Computed values

r²SCAN run on Zr6AuP2 (P-62m) finished: DOS near E_F (about ±0.2 eV) = 0.658 states/eV per atom
r2SCAN+rVV10 run on GeSnO (P3m1) finished: E_f = -0.4 eV/atom
r²SCAN run on D022 zirconium trialuminide (No. 139) finished: lowest q = 0 optical phonon frequency ν_opt (minus sign if imaginary) = 127.8 1/cm
LDA run on Pt3Au6Zn2Hg (Cmm2) (remark: doubtful: it includes the strain energy of another functional's geometry) finished: mixing enthalpy with respect to P4mm PtAu2Zn and P4mm PtAu2Hg = 19.89 meV per atom
WC+SOC run on tetragonal Sc4HfRu (No. 123) finished: DOS near E_F (about ±0.2 eV) = 1.085 states/eV per atom
rVV10 run on NbOI2 (C2) finished: maximum zone-centre vibrational frequency of the computational cell = 384.8 1/cm
HSEsol run on trigonal Hf2Zr2O (No. 164) (remark: without LO-TO splitting) finished: highest optical phonon frequency at Γ = 448 1/cm
r²SCAN run on tetragonal ordered BaZr0.5Ti0.5N2 (No. 99), biaxially strained by +2.4% in the (001) plane (remark: without LO-TO splitting) finished: highest optical phonon frequency at Γ = 793 1/cm